{"formula": "Cs2Zn3S4", "sg": "No. 72", "case": "holes in the valence band", "xc": "HSE06 with spin–orbit coupling", "highest power factor over relaxation time (600 K) [×10¹⁰ W/(m K² s)]": 25, "highest power factor over relaxation time (900 K) [×10¹⁰ W/(m K² s)]": 35}